Calculated properties

When Lu$_{3}$BC$_{3}$ (P4/mmm, no. 123) is calculated with r2SCAN, the formation enthalpy is -0.64 eV/atom.

When AgRbGe$_{2}$S$_{5}$ (P222$_{1}$, no. 17) is calculated with r2SCAN+rVV10, the formation enthalpy is -0.59 eV/atom.

When Fe$_{4}$Rb$_{13}$O$_{17}$ (P1, no. 1) is calculated with r2SCAN+U, the formation enthalpy is -1.45 eV/atom.

We ran r2SCAN+rVV10 on FeO$_{2}$F$_{6}$ (P-1, no. 2) and found that its formation enthalpy is -1.41 eV/atom.

When LiSi4C2N3 (Cmc21) is calculated with r2SCAN, the formation enthalpy is -0.81 eV/atom.

We ran rev-vdW-DF2 on SBr$_{2}$ (I-42d, no. 122) and found that its formation enthalpy is 0.08 eV/atom.

When ZnSrF$_{4}$ (I4$_{1}$/a, no. 88) is calculated with r2SCAN, the formation enthalpy is -3.40 eV/atom.

When TaBeLuO$_{5}$ (C2/c, no. 15) is calculated with r2SCANh, the formation enthalpy is -3.29 eV/atom.

When ReTm (Pm-3m, no. 221) is calculated with r2SCAN, the formation enthalpy is 0.43 eV/atom.

When SnTl$_{2}$S$_{3}$ (Cmcm, no. 63) is calculated with PBE, the formation enthalpy is -0.40 eV/atom.

When LuBr$_{3}$ (R-3, no. 148) is calculated with PBE, the formation enthalpy is -1.85 eV/atom.

We ran r2SCAN on Y$_{3}$CaH$_{6}$ (R-3m, no. 166) and found that its formation enthalpy is -0.67 eV/atom.

When CuBa$_{2}$O$_{3}$ (Immm, no. 71) is calculated with r2SCAN, the formation enthalpy is -2.19 eV/atom.

When V$_{2}$TaH$_{2}$ (P-6m2, no. 187) is calculated with r2SCAN, the formation enthalpy is -0.15 eV/atom.

When Hg$_{3}$RhK (Pm-3m, no. 221) is calculated with r2SCAN, the formation enthalpy is -0.20 eV/atom.

We ran r2SCAN on Al$_{2}$Th$_{3}$ (P4/mbm, no. 127) and found that its formation enthalpy is -0.25 eV/atom.

Experimentally, AgI (phase not stated) has a formation enthalpy of -61.84 kJ/mol (298 K). When AgI (P4$_{2}$/ncm, no. 138) is calculated with r2SCAN+D4, the formation enthalpy is -0.20 eV/atom.

In experiments on SnI2 (C2/m), the formation enthalpy is -143.9 kJ/mol, or -0.4971 eV/atom (298 K). When SnI2 (P-3m1) is calculated with r2SCAN+rVV10, the formation enthalpy is -0.52 eV/atom.

We ran r2SCAN+U on Cr$_{2}$FeO$_{7}$ (P1, no. 1) and found that its formation enthalpy is -1.62 eV/atom.

We ran HSE06 on W$_{3}$Sr$_{2}$Li$_{2}$O$_{12}$ (P1, no. 1) and found that its formation enthalpy is -2.50 eV/atom.

We ran r2SCAN+U on Mn$_{7}$MgO$_{8}$ (P-42m, no. 111) and found that its formation enthalpy is -2.08 eV/atom.

In experiments on Cs2ZrBr6 (Fm-3m), the formation enthalpy is -1665 kJ/mol (298 K). We ran rev-vdW-DF2 on vacancy-ordered double perovskite Cs2ZrBr6 (Fm-3m) and found that its formation enthalpy is -1.73 eV/atom.

When Ni$_{2}$TiHfSi$_{2}$ (P2$_{1}$/m, no. 11) is calculated with PBE, the formation enthalpy is -0.86 eV/atom.

We ran r2SCAN+rVV10 on RbOH·4H$_{2}$O (Imm2, no. 44) and found that its formation enthalpy is -1.18 eV/atom.